DFT results

* reactant-side complex (gas-phase ligand exchange, WH₃Br₂ + AlH₃ → WH₄Br + AlH₂Br), doublet: ωB97X-D3(BJ) length of the W–Br bond that is cleaved in the reaction 2.40 angstrom, W-Br Mayer bond order (bond broken by the reaction) 1.15, length of the Al–H bond that is cleaved in the reaction 1.74 angstrom, Al-H Mayer bond order (bond broken by the reaction) 0.38, W-H bond distance (bond that forms during the reaction) 1.79 angstrom, W-H MBO (bond formed on reaction) 0.55